## amorphous gallium-zinc oxide (1:2 Ga:Zn), Zn atom (bonded to 4 O; 3.27 Å from the defect) at interstitial H (charge +1; as a hydroxyl; nearest metals Zn at 2.5 Å, Zn at 2.5 Å, Zn at 2.7 Å, Zn at 2.9 Å and Zn at 3.2 Å)
r²SCAN results
remark: not checked against measurements; a learned potential made the glass; includes a lasting rearrangement of the glass; without the cell's charged background, about 0.2 eV higher per unit of positive charge; with the core hole its sign may differ
initial-state Zn 1s binding-energy shift (relative to its element's mean in the defect-free film): 0.14 eV
initial-state Zn 1s binding-energy shift (relative to the same atom without the defect): 0.17 eV

## amorphous gallium-zinc oxide (1:5 Ga:Zn), Zn atom (bonded to 4 O; 2.58 Å from the defect) at interstitial H (charge -1; as H on metal; nearest metals Zn at 1.7 Å, Zn at 1.8 Å, Zn at 2.6 Å, Zn at 3.3 Å and Zn at 3.3 Å)
r²SCAN results
remark: not checked against measurements; a learned potential made the glass; usually not the lowest form at this charge; without the cell's charged background, about 0.2 eV higher per unit of positive charge; with the core hole its sign may differ
initial-state Zn 1s binding-energy shift (relative to its element's mean in the defect-free film): 0.30 eV
initial-state Zn 1s binding-energy shift (relative to the same atom without the defect): 0.01 eV

## non-crystalline In–Ga–Zn oxide with [In]:[Ga]:[Zn] = 2:1:3, Zn atom (bonded to 4 O; 2.40 Å from the defect) at interstitial H (charge -1; as a hydroxyl; nearest metals Zn at 2.4 Å, Zn at 2.5 Å, In at 2.6 Å, In at 2.6 Å and In at 2.7 Å)
r²SCAN results
remark: not checked against measurements; a learned potential made the glass; metals trap two of the electrons, and in HSE06 such forms are almost never as stable as charge +1; includes a lasting rearrangement of the glass; without the cell's charged background, about 0.2 eV higher per unit of positive charge; with the core hole its sign may differ
initial-state Zn 1s binding-energy shift (relative to its element's mean in the defect-free film): 0.43 eV
initial-state Zn 1s binding-energy shift (relative to the same atom without the defect): -0.10 eV

## low-density a-InGaZnO4 model with ρ = 5.53 g·cm⁻³, Zn atom (bonded to 4 O; 2.54 Å from the defect) at interstitial H (charge +1; as a hydroxyl; nearest metals Zn at 2.5 Å, Ga at 2.5 Å, Zn at 2.5 Å, Ga at 2.7 Å and Zn at 3.0 Å)
r²SCAN results
remark: not checked against measurements; a learned potential made the glass; without the cell's charged background, about 0.2 eV higher per unit of positive charge; with the core hole its sign may differ
initial-state Zn 1s binding-energy shift (relative to its element's mean in the defect-free film): 0.46 eV
initial-state Zn 1s binding-energy shift (relative to the same atom without the defect): 0.52 eV

## non-crystalline In–Ga–Zn oxide with [In]:[Ga]:[Zn] = 2:1:2, Zn atom (bonded to 4 O; 3.95 Å from the defect) at an O vacancy (charge 0; the missing O was bonded to 1 In, 1 Ga and 1 Zn; nearest metals Ga at 1.6 Å, Zn at 1.6 Å, In at 2.0 Å, In at 3.5 Å and Ga at 3.6 Å)
r²SCAN results
remark: not checked against measurements; a learned potential made the glass; with the core hole its sign may differ
initial-state Zn 1s binding-energy shift (relative to its element's mean in the defect-free film): 0.22 eV
initial-state Zn 1s binding-energy shift (relative to the same atom without the defect): 0.12 eV

## amorphous In-Ga-Zn oxide (In:Ga:Zn = 3:2:1), Zn atom (bonded to 4 O; 2.36 Å from the defect) at an O vacancy holding one H (charge -1; as H on metal; the missing O was bonded to 2 In, 1 Ga and 1 Zn; nearest metals Ga at 2.1 Å, In at 2.1 Å, Zn at 2.4 Å, In at 2.5 Å and In at 3.6 Å)
r²SCAN results
remark: not checked against measurements; a learned potential made the glass; metals trap two of the electrons, and in HSE06 such forms are almost never as stable as charge +1; includes a lasting rearrangement of the glass; without the cell's charged background, about 0.2 eV higher per unit of positive charge; with the core hole its sign may differ
initial-state Zn 1s binding-energy shift (relative to its element's mean in the defect-free film): 0.38 eV
initial-state Zn 1s binding-energy shift (relative to the same atom without the defect): 0.13 eV

## non-crystalline In–Ga–Zn oxide with [In]:[Ga]:[Zn] = 1:3:6, Zn atom (bonded to 4 O; 3.95 Å from the defect) at an O vacancy (charge 0; the missing O was bonded to 2 Ga and 1 Zn; nearest metals Ga at 1.3 Å, Ga at 1.7 Å, Zn at 2.3 Å, Ga at 3.1 Å and Zn at 3.1 Å)
r²SCAN results
remark: not checked against measurements; a learned potential made the glass; with the core hole its sign may differ
initial-state Zn 1s binding-energy shift (relative to its element's mean in the defect-free film): -0.17 eV
initial-state Zn 1s binding-energy shift (relative to the same atom without the defect): -0.07 eV

## non-crystalline In–Ga–Zn oxide with [In]:[Ga]:[Zn] = 2:1:1, Zn atom (bonded to 5 O; 2.59 Å from the defect) at interstitial H (charge +1; as a hydroxyl; nearest metals Zn at 2.4 Å, In at 2.6 Å, Zn at 2.6 Å, Ga at 2.7 Å and In at 2.8 Å)
r²SCAN results
remark: not checked against measurements; a learned potential made the glass; includes a lasting rearrangement of the glass; without the cell's charged background, about 0.2 eV higher per unit of positive charge; with the core hole its sign may differ
initial-state Zn 1s binding-energy shift (relative to its element's mean in the defect-free film): 0.17 eV
initial-state Zn 1s binding-energy shift (relative to the same atom without the defect): 0.17 eV

## non-crystalline In–Ga–Zn oxide with [In]:[Ga]:[Zn] = 1:1:4, Zn atom (bonded to 5 O; 2.42 Å from the defect) at interstitial H (charge -1; as a hydroxyl; nearest metals Zn at 2.2 Å, Zn at 2.4 Å, Zn at 2.4 Å, Ga at 2.6 Å and In at 2.9 Å)
r²SCAN results
remark: not checked against measurements; a learned potential made the glass; it may ionize in a larger cell; metals trap two of the electrons, and in HSE06 such forms are almost never as stable as charge +1; without the cell's charged background, about 0.2 eV higher per unit of positive charge; with the core hole its sign may differ
initial-state Zn 1s binding-energy shift (relative to its element's mean in the defect-free film): -0.12 eV
initial-state Zn 1s binding-energy shift (relative to the same atom without the defect): -0.39 eV

## amorphous indium-zinc oxide (1:1 In:Zn), Zn atom (bonded to 4 O; 2.28 Å from the defect) at an O vacancy (charge +2; the missing O was bonded to 1 In and 3 Zn; nearest metals Zn at 2.3 Å, Zn at 2.3 Å, Zn at 2.5 Å, In at 2.5 Å and Zn at 3.0 Å)
r²SCAN results
remark: not checked against measurements; a learned potential made the glass; without the cell's charged background, about 0.2 eV higher per unit of positive charge; with the core hole its sign may differ
initial-state Zn 1s binding-energy shift (relative to its element's mean in the defect-free film): 0.58 eV
initial-state Zn 1s binding-energy shift (relative to the same atom without the defect): 0.75 eV

## non-crystalline In–Ga–Zn oxide with [In]:[Ga]:[Zn] = 1:3:2, Zn atom (bonded to 5 O and 1 H; to 6 O without the defect; 2.04 Å from the defect) at an O vacancy holding two H (charge 0; as two H on metals; the missing O was bonded to 1 Ga and 3 Zn; nearest metals Ga at 1.8 Å, Zn at 2.0 Å, Zn at 2.2 Å, Zn at 2.2 Å and Ga at 3.0 Å)
r²SCAN results
remark: not checked against measurements; a learned potential made the glass; with the core hole its sign may differ
initial-state Zn 1s binding-energy shift (relative to its element's mean in the defect-free film): 0.13 eV
initial-state Zn 1s binding-energy shift (relative to the same atom without the defect): 0.60 eV

## amorphous gallium-zinc oxide (5:1 Ga:Zn), Zn atom (bonded to 3 O; to 4 O without the defect; 3.30 Å from the defect) at interstitial H (charge -1; as H on metal; nearest metals Ga at 1.5 Å, Ga at 1.8 Å, Ga at 3.0 Å, Ga at 3.1 Å and Ga at 3.2 Å)
r²SCAN results
remark: not checked against measurements; a learned potential made the glass; usually not the lowest form at this charge; without the cell's charged background, about 0.2 eV higher per unit of positive charge; with the core hole its sign may differ
initial-state Zn 1s binding-energy shift (relative to its element's mean in the defect-free film): -0.08 eV
initial-state Zn 1s binding-energy shift (relative to the same atom without the defect): 0.06 eV